DFT results

Formula  Space group  Case  Method  Remark  Computed Eg [eV]  experiment
Ga2SeTe2  -  sheet  HSE06  -  0.00  -
Mo4S3Se2Te3  Pm, monoclinic  ε_biax = +2% in the (001) plane  HSE06@PBE  -  0.83  -
ScSb  Fm-3m, cubic  P = 16 GPa  LDA  -  0.00  -
Pb4S2SeTe  Pmm2, orthorhombic  P = 2 GPa  LDA  doubtful: the gap is so narrow that the bands may be crossed or inverted  0.10  -
Ca3Cu8  Im-3m  -  HSE06  -  0.00  -
TiSiTe2  Pmm2, orthorhombic  P = 4.5 GPa  r²SCAN  -  0.00  -
SnGe3Se2Te2  Pm, monoclinic  -  rev-vdW-DF2  -  0.00  -
Sr3AsSb  Pm-3m, cubic  -  GW (G0W0 from PBE)  -  0.64  -
Sn2Pb3SeTe4  Cm  -  HSE06@PBE  -  0.48  -
CoCuIn3  P3m1, trigonal  -  SCAN  -  0.00  -
ZrSnS2Se2  -  sheet, +1.5% biaxial strain in its plane  HSE06  -  0.56  -
HfZr2WF12  R-3m, rhombohedral  -  r2SCAN+SOC  -  0.00  -
TiMoCoAl  Pmmm  -  PBEsol  -  0.00  -
BiSBr  -  sheet  MS2  -  1.82  -
Na2Hf3Cl8  R3m  +3% biaxial strain in the (11-20) plane  PBE0@PBE  -  1.57  -
SiGe  R-3m, rhombohedral  -1% uniaxial deformation along [11-20]  HSE03  -  0.76  Si0.5Ge0.5 (alloy, amorphous): optical gap = 1.45 eV (film, hydrogenated a-Si,Ge:H, about 50 at.% Ge, glow discharge, Tauc plot)
K3MoI6  Fm-3m, cubic  -  PW91  -  1.39  -
Ta2O5  I4/mmm, tetragonal  -  HSE06@PBE  -  3.46  Ta2O5 (phase not stated): band gap = 3.9 eV
rocksalt LaP  Fm-3m, cubic  -  r²SCAN  doubtful: the gap is so narrow that the bands may be crossed or inverted  0.10  -
GaScBN3  P3m1, trigonal  -  LDA  -  2.44  -
MgZnO2  I4_1/amd, tetragonal  +0.5% uniaxial deformation along [100]  PBE  -  1.99  Mg0.5Zn0.5O (alloy): band gap = 4.5 eV (film, metastable solid solution)
Ge2SbGaTe5  P3m1  P3m1 order with 30% unlike pairs  SCAN  -  0.00  -
NaHS  P2_1/m, monoclinic  under +5.4% shear between [001] and [010]  HSE06  -  4.40  -
Sn3GeSi2N8  Pm, monoclinic  -  PBE0@PBE  -  2.97  -
HfO2  P42/nmc  -1% biaxial strain in the (001) plane  GW (G0W0 from PBE)  -  6.08  unstrained HfO2 (phase not stated): band gap = 5.8 eV
Li2NbSbO6  R3, rhombohedral  R3-type order, 77% pairs of dissimilar atoms  HSE06@PBE  -  4.79  -
Ni3TeP3Cl3  R3, rhombohedral  +1.6% [0001] uniaxial strain, lateral dimensions fixed  PBE+D3(BJ)  -  0.00  -
cubic BaZrO3  Pm-3m, cubic  P = 5 GPa  HSE06  -  4.81  BaZrO3 (cubic perovskite, Pm-3m) at ambient pressure: band gap = 5.33 eV
SnSiGe8C2  Cm, monoclinic  ε_biax = +0.8% in the (010) plane  r2SCAN+rVV10  -  0.00  -
Ba2TiRuO6  P4/mmm, tetragonal  ε_biax = -0.5% in the (001) plane  LDA  -  0.00  -
Pb3Si  P-6m2, hexagonal  -  LDA  -  0.00  -
Ti2N2ClBr  Pmm2, orthorhombic  ε_biax = +1.5% in the (001) plane  HSE06  -  1.47  -